Calculated properties

Formula & Space group & System & Functional & Result \\
\hline
cubic FeOs & Pm-3m & (110) surface plane & r2SCAN meta-GGA & work function Φ 4.90 eV \\
tetragonal SrPbIn$_{2}$Ge$_{8}$N$_{14}$ & P-4 & - & r2SCAN meta-GGA & crystal density 6.53 g/cm3; E$_{hull}$ (compound itself excluded from the hull) 64 meV/atom; crystal binding energy relative to isolated atoms 4.29 eV atom⁻¹ \\
RaRhAl4 & Pmma & - & DFT (PBEsol) & bulk modulus K 57 GPa \\
tetragonal ordered InSb$_{0.5}$As$_{0.5}$ & I-42d & - & r2SCAN+rVV10 & total magnetic moment per atom 0.00 μB/atom \\
trigonal ScMg$_{2}$ & P-3m1 & - & r2SCAN meta-GGA & crystal density 2.19 g/cm3; E$_{hull}$ (compound itself excluded from the hull) 37 meV/atom; DOS at the Fermi level 0.69 per eV per atom \\
tetragonal Ga$_{7}$Se$_{10}$ & I-4 & - & HSE06 hybrid DFT & calculated band-gap energy 0.82 eV \\
orthorhombic ordered Cs$_{0.5}$Na$_{0.5}$F & Pnma & (103) surface plane & r2SCAN+rVV10 & surface energy per unit area 0.45 J/m2 \\
rhombohedral CdSn$_{2}$As$_{2}$ & R-3m & (01-18) surface plane & r2SCAN+rVV10 & surface energy per unit area 0.62 J/m2 \\